Simulation summary

Ir(111), with a quarter layer of O in fcc hollows (2×2), Ge atom (bonded to 4 Cl, and to O of the surface) of intact adsorbed GeCl4, coverage 0.98 per nm²; r²SCAN+rVV10 (remark: at best metastable, as a reacted form is lower); shortest bond length Ge-Cl 2.16 Å; longest bond length Ge-Cl 2.46 Å; bond length Ge-O (to the surface) 1.93 Å; height above the adsorbate-free surface's top heavy atom 2.0 Å